Calculated properties

According to DFT-r2SCAN, tetragonal Hf3Au5 (P4/mmm) has an ε_2^inter(3 eV) of 14 and an ε_2^inter(5 eV) of 11.
According to DFT-r2SCAN, cubic AlMo4Se8 (F-43m) has an average Al Bader charge of 2.20 e, an average Mo Bader charge of 1.05 e and an average Se Bader charge of -0.80 e.
According to r2SCAN+rVV10, La2GeTe (Pmmn) has an ε_2^inter(0.5 eV) of 19, an ε_2^inter(0.75 eV) of 15, an ε_2^inter(1 eV) of 12, an ε_2^inter(1.25 eV) of 11, an ε_2^inter(1.5 eV) of 11 and an ε_2^inter(2 eV) of 9.0.
At the r2SCAN with spin–orbit coupling level, orthorhombic TiSnO4 (Cmmm) shows a valence-band spin splitting of 0.00 meV, a valence-band spin-splitting constant of 0.00 eV Å, a SOC-induced conduction-band spin splitting of 0.00 meV and a conduction band spin splitting parameter α_c of 0.00 eV Å.
At the r2SCAN+rVV10 level, monoclinic C4H14Cl2N2O (C2/c) (remark: elastically unstable) shows an elastic constant C11 of 32.1 GPa, an elastic constant C12 of 18.2 GPa, an elastic constant C13 of 13.9 GPa, an elastic constant C22 of 31.5 GPa, an elastic constant C23 of 17.1 GPa and an elastic constant C33 of 41.1 GPa.
According to r2SCAN+U, rhombohedral In6PuO12 (R-3) has an E_VBM − E_VBM(opposite spin) of 0.61 eV and an energy of the other spin channel's band edge above the conduction band minimum of 0.70 eV.
At the DFT-r2SCAN level, tetragonal Hf2Cu2Zn (P4/mbm) shows a Hf 5d partial density of states at the Fermi level per eV per Hf atom of 1.02, a Cu 3d partial density of states at the Fermi level per eV per Cu atom of 0.12 and a Zn 3d partial density of states at the Fermi level per eV per Zn atom of 0.013.
According to r2SCAN+rVV10 shifted to the HSE06 gap, hexagonal NaRaSb (P-62m) has a n(E ⊥ c) at 589 nm of 3.92 and a refractive index for 589 nm light polarised parallel to the c-axis of 3.52.